Calculated properties

According to r2SCAN meta-GGA, the (010) surface of OReSc3 (Cmcm) has a work function of 3.42 eV.
According to r2SCAN meta-GGA, the (113) surface of Al8CoMg2 (P4/mmm) (nonmagnetic calculation) has a work function of 4.09 eV.
According to r2SCAN meta-GGA, the (011) surface of B10Rh14Sr5 (Fmmm) has a work function of 3.47 eV.
At the r2SCAN meta-GGA level, the (101) surface of Ag2In5Sr (Immm) shows a work function of 3.58 eV.
At the r2SCAN meta-GGA level, the (10-10) surface of AlN2Y3 (P6_3/mmc) shows a work function of 2.63 eV.
At the DFT (PBEsol) level, the (100) surface of Sr3Zn4Al2 (C2/m) shows a work function of 2.67 eV.
At the r2SCAN+rVV10 level, the (103) surface of Cu2Te2Tl (I4/mmm) shows a work function of 4.75 eV.
At the r2SCAN meta-GGA level, the (201) surface of Hg2La5 (C2/c) shows a work function of 2.90 eV.
At the r2SCAN meta-GGA level, the (201) surface of Zr4ON3 (Cmmm) shows a work function of 2.00 eV.
At the r2SCAN meta-GGA level, the (21-30) surface of IrSb (P63/mmc) shows a work function of 4.93 eV.
At the r2SCAN+rVV10 level, the (310) surface of Na8Cd (I4/mmm) shows a work function of 2.70 eV.
At the r2SCAN meta-GGA level, the (211) surface of BCo6Ta2 (Fm-3m) shows a work function of 4.66 eV.